Calculated properties

With PBEsol, we obtain for hcp Li (space group P6_3/mmc) a crystallographic density Dx of 0.574 g/cc, a ⟨dNN⟩ of 3.026 Å, a unit-cell parameter a of 3.026 Å, a c of 5.066 Å and a mean bond length between the Li site and its 12 nearest neighbours of 3.052 Å. In the lab, Li (P63/mmc) shows a density of 0.544 g/cm³ (hcp, 78 K, X-ray diffraction) and a = 3.111 Å (β (A3, hcp), below 78 K).